DFT results

r2SCAN ΔSCF gives an O atom (neighbours Zn at 2.10 Å (which has 4 O), In at 2.11 Å (4 O), In at 2.28 Å (5 O), In at 2.42 Å (5 O); 2.45 Å from the defect) at an O vacancy (charge 0; the missing O was bonded to 3 In; nearest metals In at 1.7 Å, In at 1.8 Å, In at 2.1 Å, Zn at 3.1 Å and In at 3.2 Å) in amorphous InGaZnO4 (remark: not checked against measurements; a learned potential made the glass) a core-level O 1s binding-energy shift (relative to its element's mean in the defect-free film) of -0.82 eV. PBEsol ΔSCF on r2SCAN geometries gives Hf on Si's site next to interstitial F in α-quartz SiO2 [P3221] (charge -1, atom: O with 1 Si at 1.58 Å and 1 Hf at 1.97 Å, 2.0 Å from the defect) (remark: such values missed their lab check) a core-level O 1s binding-energy shift (relative to the perfect crystal) of -2.46 eV.